First-principles data

We ran PBE0 on BaLu2F8 (C2) and found that its V/N is 17 Å3/atom.